*Ru(CH2) → *Ru + *CH2 on Ru(0001) by rev-vdW-DF2 -> Ru-C separation at the saddle point for the dissociating bond 2.50 Å, transition-state imaginary-mode wavenumber with immobile slab atoms, sign dropped 166 cm^-1, Q_ads^TS (Bader, net) -0.41 e, zero-point energy correction to the forward activation energy -0.06 eV
RuCl(CO)3(a) → RuCl(CO)2(a) + CO(a) on the (110) face of CsCl-prototype RuSi terminated by both Ru and Si by rev-vdW-DF2 (remark: the saddle has no imaginary mode on a rigid slab) -> Ru-C separation at the saddle point for the dissociating bond 3.30 Å, Q_ads^TS (Bader, net) -0.88 e, zero-point energy correction to the forward activation energy -0.02 eV